| Formula | Space group | Case | expt. | Method | Remark | Result |
|---|---|---|---|---|---|---|
| InNi3 | #194 | (10-11) facet, terminated by 2 Ni, with NiIn beneath | - | DFT (r2SCAN) | - | site-projected magnetic moment of the outermost Ni atoms 0.61 Bohr magnetons |
| Sb2Se3 | #14 | (11-2) facet, Se-terminated, with Se (out of SbSe), half a plane of Se, Sb (out of SbSe) and Sb beneath, from the bulk band edges | Sb2Se3 (Pnma): electron affinity = 4.15 eV | hybrid DFT (HSE06) | - | conduction band minimum below the vacuum level 4.49 eV |
| V2IBr3 | C2/m | - | - | r2SCAN+U+rVV10 | - | exfoliation energy (E_exf) 11.8 meV/Å²; exfoliation energy 51 meV atom⁻¹; exfoliation energy relative to a lower-energy bulk stacking 12.4 meV/Å² |
| As3SbSe6 | #11 | (10-2) facet, Se-terminated, with Sb beneath, from the bulk band edges | - | hybrid DFT (HSE06) | - | conduction band minimum below the vacuum level 4.33 eV |
| Ca3SiO | Imma | (110) surface, ending in half a plane of CaSi over Ca | - | DFT (r2SCAN) | - | E_surf 1.13 J m⁻² |
| wurtzite GaN | P63mc | Sc on Ga's site next to interstitial Ga | - | hybrid DFT (HSE06) | the host may rearrange around Sc_Ga–Ga_i(0) | pairing energy (positive = bound) for neutral defects 0.39 eV |
| Al2InSb3 | #9 | magnesium substitutional on indium | - | DD-RSH-CAM | - | ε(0/-) − E_v 0.03 eV; E_c − ε(0/-) 1.64 eV |
| CaN2Si | #61 | silicon interstitial | - | r2SCAN with HSE06 band edges | - | unpaired-spin count for q = -4 0.00 |
| O3PdS | #11 | - | - | r2SCAN+rVV10 | - | calculated E_g^dir 1.93 eV |
| monoclinic AsGe | #12 | (20-1) facet, As-terminated, with 2 As beneath | - | r2SCAN+rVV10 | - | cleavage energy per unit area 21.3 meV/Å²; direction-averaged surface stress (tensile positive) 0.5 N/m |
| AgCuGa2Se4 | #82 | antisite copper on the gallium sublattice, 2d site at (0, 0.5, 0.75) | - | r2SCAN with HSE06 band edges | further charges may be stable | ε(-/2-) − E_v 1.12 eV; E_c − ε(-/2-) 0.18 eV |
| Mg6Pd | Cmcm | (001) surface, ending in Mg over 2 Mg and, on the other side, ending in Mg2Pd over Mg | - | DFT (r2SCAN) | - | average surface energy of the two slab faces 0.94 J m⁻²; half the trace of the mean surface stress tensor (tensile positive) 0.5 N/m |
| CCaN2 | #166 | (10-14) facet, N-terminated, with CaC beneath, from the bulk band edges | - | DFT (r2SCAN) | - | E_vac − E_VBM 5.71 eV |
| Mg3NiO4 | #221 | (310) facet, MgNiO2-terminated, with Mg2O2 beneath, from the bulk band edges | - | r2SCAN+U | - | E_vac − E_VBM 5.54 eV |
| Mg2SnSiP4 | I-4 | (101) surface, ending in half a plane of P over Mg, P and Sn, from the bulk band edges | - | hybrid DFT (HSE06) | - | conduction band minimum below the vacuum level 2.97 eV |
| Ag3AsS4 | #31 | interstitial hydrogen atom | - | hybrid DFT (HSE06) | - | ε(+/-) − E_v 1.11 eV; E_c − ε(+/-) 0.46 eV |